According to PBE0, CsMgAuSeS [C2/m] (remark: doubtful: it includes the strain energy of another functional's geometry) has a mixing enthalpy with respect to Cmme CsMgAuS₂ and Cmme CsMgAuSe₂ of 1.969 meV atom⁻¹.